formula	symmetry	system	measured	functional	remark	result
BeCd4S2Te3	R3m	-	-	HSE06	-	calculated lowest direct band-gap energy E_dir 0.983 eV
cubic ordered Mg0.75Zn0.25O	Pm-3m	-1.5% uniaxial deformation along [111]	-	QSGW	-	calculated lowest direct band-gap energy E_dir 7.250 eV
rhombohedral BiNa2O6Ta	R3	under biaxial strain of -1.6% in the (10-10) plane	-	HSE06	-	calculated lowest direct band-gap energy E_dir 3.157 eV
monoclinic AgCsLi2S4Sn2	Cm	-	-	LDA	-	calculated lowest direct band-gap energy E_dir 1.603 eV
rhombohedral ordered InSe0.75S0.25	R3m	+0.5% uniaxial deformation along [11-20]	-	RS-DDH	-	calculated lowest direct band-gap energy E_dir 1.264 eV
triclinic AuIn2O6Sc	P-1	-	-	r2SCAN0+SOC	-	calculated lowest direct band-gap energy E_dir 4.640 eV
tetragonal Bi3O2S3	I4/mmm	-1.5% uniaxial deformation along [100]	-	HISS	-	calculated lowest direct band-gap energy E_dir 0.992 eV
rhombohedral BiCl6CsCu2	R-3	-	-	DD-RSH-CAM	-	calculated lowest direct band-gap energy E_dir 5.730 eV
rhombohedral As2BaO11Ta2	R-3m	-	-	evGW@r2SCAN	-	calculated lowest direct band-gap energy E_dir 5.673 eV
Cd3Mg3Se5Te	P3m1	-	-	PBEsol	-	calculated lowest direct band-gap energy E_dir 0.815 eV
rhombohedral Pb4SSe2Te	R3m	+3% biaxial strain in (11-20), no Poisson relaxation	-	HSE06	-	calculated lowest direct band-gap energy E_dir 1.204 eV; energy difference ΔE with respect to the unstrained lattice 12.88 meV per atom; average in-plane stress (tensile positive) 2.041 GPa
orthorhombic F5GaKRb	Pmmm	-	-	HSE06	-	calculated lowest direct band-gap energy E_dir 8.012 eV
orthorhombic ClIO2Tl2	Pmm2	under biaxial strain of +3.6% in the (001) plane	-	HLE17	doubtful: the gap is so narrow that the bands may be crossed or inverted	calculated lowest direct band-gap energy E_dir 0.317 eV
tetragonal Br2CdCl2Rb2	I4/mmm	-	-	PBE0	-	calculated lowest direct band-gap energy E_dir 4.974 eV; Hill-averaged shear modulus GH 7.79 GPa; E_Hill 20.42 GPa; C11 35.33 GPa; C12 8.79 GPa; C13 10.61 GPa
C40 chromium disilicide	P6222	under biaxial strain of -2% in the (0001) plane	unstrained CrSi2 (P6222): smallest direct gap 0.67 eV (optical absorption)	AM05	-	calculated lowest direct band-gap energy E_dir 0.643 eV
ScGaAlN3	I4mm	at 16 GPa	-	DD-RSH-CAM	-	calculated lowest direct band-gap energy E_dir 2.043 eV
orthorhombic scandium(III) sulfide	Immm	-	Sc2S3 (Fddd): band gap 2.8 eV	HSE06	-	calculated lowest direct band-gap energy E_dir 2.726 eV
tetragonal ordered BaSe0.8Te0.2	I4/m	in the Sr5Se4Te lattice	-	PBEsol	-	calculated lowest direct band-gap energy E_dir 1.279 eV
ZrSe2Br2	C2/m	-3.6% biaxial strain in the (001) plane	-	HSE06+D3	-	calculated lowest direct band-gap energy E_dir 2.162 eV; energy difference ΔE with respect to the unstrained lattice 21.15 meV per atom; average in-plane stress (tensile positive) -3.418 GPa
4H-germanium	-	under uniaxial strain of -2.4% in the [11-20] direction, other dimensions fixed	-	r2SCAN0	-	calculated lowest direct band-gap energy E_dir 1.460 eV
trigonal ordered SnS1.5Se0.5	P-3m1	-	-	HSE06+D3(BJ)	-	calculated lowest direct band-gap energy E_dir 2.089 eV
tetragonal AlCu2S4Tl	I-42m	-	-	PBE0	-	calculated lowest direct band-gap energy E_dir 1.656 eV
orthorhombic AlAs4B2Ga	Amm2	-	-	PBEsol	-	calculated lowest direct band-gap energy E_dir 0.569 eV
monoclinic ordered ZrSe1.75S0.25	Cm	-	-	HSE06	-	calculated lowest direct band-gap energy E_dir 1.134 eV
triclinic CsS3Si	P-1	-0.75% uniaxial deformation along [100]	-	WC	-	calculated lowest direct band-gap energy E_dir 2.396 eV
β-hafnium molybdate	C2/c	under biaxial strain of -1% in the (001) plane	-	HSE06	-	calculated lowest direct band-gap energy E_dir 4.549 eV; energy difference ΔE with respect to the unstrained lattice 1.631 meV per atom; average in-plane stress (tensile positive) -2.119 GPa
monoclinic silver plumbite	C2/c	+2.4% biaxial strain in (010), no Poisson relaxation	-	HSE06	-	calculated lowest direct band-gap energy E_dir 2.750 eV
tetragonal ordered Mg0.8Zn0.2O	I4/m	under biaxial strain of +1.5% in the (100) plane	-	LDA	-	calculated lowest direct band-gap energy E_dir 3.908 eV
monoclinic zirconium trisulfide	P21/m	-	smallest direct gap 2.57 eV (ZrSe3 type, single crystal, E perpendicular to b, optical absorption)	HSE06+D3	-	calculated lowest direct band-gap energy E_dir 2.038 eV
tetragonal Ga4N3P	I-42m	-	-	HSE06	-	calculated lowest direct band-gap energy E_dir 1.752 eV
rhombohedral CdMg2O5Zn2	R3m	-	-	BEEF-vdW	-	calculated lowest direct band-gap energy E_dir 0.776 eV
hexagonal ordered GaTe0.5S0.5	P63mc	-	-	vdW-DF3-opt1	-	calculated lowest direct band-gap energy E_dir 0.643 eV